Calculated properties

ωB97X-D3(BJ) gives gaseous OsOF3⁻ (singlet, anion of: trifluorooxoosmium) a zero-point energy of 0.230 eV, a lowest harmonic wavenumber of 71 cm-1 and a highest harmonic wavenumber of 1035 cm-1.
ωB97X-D3(BJ) gives gaseous GeFCl⁺ (doublet, cation of: chlorofluorogermylene) a zero-point energy of 0.088 eV.